{"formula": "P42/mnm CrO2(100) on C2/m SrBi2O4(100)", "xc": "r²SCAN+rVV10 with HSE06 band edges", "remark": "this method failed a lab check: a barrier's change between two metals on one substrate", "electron barrier [eV]": 2.90, "hole barrier [eV]": 0.63}
{"formula": "amorphous Ga0.9Y0.1O1.5/ML WSe2", "xc": "r²SCAN with hybrid band edges", "remark": "a learned potential made the glass; this method failed its lab check", "electron barrier [eV]": -0.143, "hole barrier [eV]": 3.255}
{"formula": "film of YPd3 on Ge(001)", "xc": "r²SCAN with HSE06 band edges", "remark": "this method failed its lab check", "electron barrier [eV]": 0.62, "hole barrier [eV]": 0.03}
{"formula": "film of Ir2P on GaN(000-1)", "xc": "r²SCAN with HSE06 band edges", "remark": "this method failed its lab check", "electron barrier [eV]": 1.53, "hole barrier [eV]": 1.62}
{"formula": "amorphous La0.7Si0.3O1.65 on 4H-SiC", "xc": "r²SCAN with hybrid band edges", "remark": "a learned potential made the glass; this method failed a lab check: barrier for electrons", "electron barrier [eV]": 1.494}
{"formula": "Pd(001) coating on B2O3(01−11)", "xc": "r²SCAN+rVV10 with HSE06 band edges", "electron barrier [eV]": 3.68}
{"formula": "rhombohedral B(10-11) contacted by WC-type MoP(10-11)", "xc": "r²SCAN+rVV10 with HSE06 band edges", "remark": "this method failed a lab check: a barrier's change between two metals on one substrate", "electron barrier [eV]": 1.34, "hole barrier [eV]": 0.71}
{"formula": "P6222 NbGe2(10-10) on F-43m InP(110)", "xc": "r²SCAN+rVV10 with HSE06 band edges", "remark": "this method failed a lab check: a barrier's change between two metals on one substrate", "electron barrier [eV]": 0.41, "hole barrier [eV]": 0.97}
{"formula": "film of Hf5Ga3 on AlN(0001)", "xc": "r²SCAN with HSE06 band edges", "remark": "this method failed its lab check", "electron barrier [eV]": 2.39, "hole barrier [eV]": 3.22}
{"formula": "YRh2 on AlGaN2(10-10)", "xc": "r²SCAN with HSE06 band edges", "remark": "this method failed its lab check", "electron barrier [eV]": 2.45, "hole barrier [eV]": 1.74}
{"formula": "amorphous Er0.6Al0.4O1.5/4H-SiC", "xc": "r²SCAN with hybrid band edges", "remark": "a learned potential made the glass; this method failed a lab check: barrier for electrons; 4f levels left out", "electron barrier [eV]": 0.554}
{"formula": "Cu(001) coating on 4H-structured SiC(11−20)", "xc": "r²SCAN+rVV10 with HSE06 band edges", "electron barrier [eV]": 1.60, "experiment": "Cu on SiC: Schottky barrier for electrons 1.3 eV (300 K, n-type; average where reported values spread)"}